DFT results

The (010) surface plane of ordered CdS₀.₂Te₀.₈ (space group Cm) (6.8 Å thin film) was studied in DFT-HSE06, where its surface energy per unit area equals 0.26 J m⁻².

The (112̄0) surface plane of BaMnWO₆ (space group P312) (5.1 Å thin film) was studied in DFT-PBEsol, where its EA equals 4.92 eV.

A substitutional boron impurity at the copper site (5-fold site) in alpha-Cu3V2O8 (space group P-1) (1 in 6) was studied in DFT-HSE06, where its calculated energy gap between occupied and unoccupied states equals 0.696 eV, its net spin magnetic moment per cell equals 4 μ_B and its largest local spin magnetic moment μ_spin equals 0.754 μ_B.

Within PET-MAD-S 1.6 (machine-learned potential), Au₆Sn₃Bi (space group Cmc2₁) is found to have an average volume per atom of 22.8 A^3/atom.

Within DFT-r2SCAN, the (112̄0) surface plane of CaYRh₄Sn₂ (space group P6̄m2) (11.1 Å thin film) is found to have a surface energy per unit area of 1.33 J m⁻².

The (100) surface plane of CaAu₂In₂ (space group I4/mmm) (6.5 Å thin film) was studied in HISS, where its workfunction equals 3.82 eV.

Ba₃Ca₃As₄P₂ (space group R32) was studied in DFT-PBEsol, where its GH equals 25.11 GPa, its Hill-averaged Young's modulus equals 63.40 GPa, its highest Gamma-point phonon wavenumber of the calculated cell equals 303.2 cm⁻¹, its energy relative to the composition-weighted average of BaCaAs₂ and BaCaP₂ in their P6̄m2 forms equals 8.057 meV/atom, its Poisson's ratio (Hill) equals 0.262 and its polycrystalline longitudinal elastic wave velocity vl equals 4.318 km/s.

Within DFT (LDA), the point defect Fe_Mo (site 3 of 4) in ordered MoS₀.₅Se₁.₅ (space group Pmm2) (1-in-8 replacement) is found to have a net spin magnetic moment per cell of 2 μ_B and a largest local spin magnetic moment μ_spin of 1.836 μ_B.